| Crystal | Symmetry | System | Method | Energy of formation [eV] |
|---|---|---|---|---|
| Ti₃GeO₈ | Cmmm, #65 | neutral O vacancy, O-rich | DFT (r2SCAN) | 4.7 |